PBEsol run on Hf2CSi in Imm2, (100) surface, 9.3 Å film finished: D(E) averaged from about 0.2 eV below to about 0.2 eV above EF = 0.718 states/eV per atom
LDA run on ordered NiGe0.5Si0.5 in #11 finished: D(E) averaged from about 0.2 eV below to about 0.2 eV above EF = 0.262 states/eV per atom
PBE run on TaNi3 in Pmmn, (100) surface, 8.5 Å film finished: D(E) averaged from about 0.2 eV below to about 0.2 eV above EF = 0.710 states/eV per atom
PBEsol run on titanium palladium germanide TiPdGe in #189, (10-10) face, 9.6 Å thick finished: D(E) averaged from about 0.2 eV below to about 0.2 eV above EF = 0.888 states/eV per atom
PBEsol run on GeSi2C2Sn in P3m1 finished: D(E) averaged from about 0.2 eV below to about 0.2 eV above EF = 0.139 states/eV per atom
r2SCAN run on TiNi2Al in Fm-3m finished: D(E) averaged from about 0.2 eV below to about 0.2 eV above EF = 0.829 states/eV per atom, average vF = 3.216 10⁵ m/s
PBEsol run on AuGa in Pnma, (001) surface, 6.3 Å film (remark: doubtful) finished: D(E) averaged from about 0.2 eV below to about 0.2 eV above EF = 0.393 states/eV per atom
r2SCAN run on Al-Cu compound AlCu in #187, (11-20) face, 8.3 Å thick finished: D(E) averaged from about 0.2 eV below to about 0.2 eV above EF = 0.344 states/eV per atom